compound; symmetry; case; functional; remark; result
Si1 Te2; P6₃/mmc; -; BEEF-vdW; -; relative energy (octahedral 1T polymorph taken as zero) 219.8 meV per atom
HfZrS2Te2; -; sheet, +0.5% uniaxial strain in its plane, at right angles to a shortest lattice vector; CHGNet 0.3.0 (machine-learned potential); without LO-TO splitting; highest phonon wavenumber at q = 0 (without LO–TO splitting) 243 cm-1
Ba3SrTa2O9; P63/m; +2.4% biaxial strain in the (0001) plane, other dimensions held; HSE06; -; "average nearest-neighbor distance 2.158 Å; shortest Ta–neighbor distance in the first coordination shell 1.905 Å; longest Ta bond length in the first coordination shell 2.145 Å"
C₆H₁₀BrNO₂; P-1; -; HSE06+D3; -; calculated band gap Eg 6.04 eV
I1 O6 Sr1 Tl1; P312; -; r2SCAN; -; E_form -1.29 eV atom⁻¹
SrVAlS4; P4/nbm; -; PET-OMat-S (machine-learned potential); -; "arithmetic mean of the Voigt and Reuss shear moduli 13.14 GPa; modulus of elasticity (Hill average) 34.72 GPa; elastic stiffness coefficient c11 49.46 GPa; elastic stiffness coefficient c12 20.16 GPa; elastic stiffness coefficient c13 17.85 GPa; elastic stiffness coefficient c33 87.86 GPa"
Fe1 Ga2 Ir3; P4/mmm; +2% biaxial strain in the (110) plane; SevenNet-0 (machine-learned potential); -; average volume per atom 14.3 Å3/atom
Ca1 La1 Li1 S1 Se2; Cmcm; -; PBEsol; -; average volume per atom 23.8 Å3/atom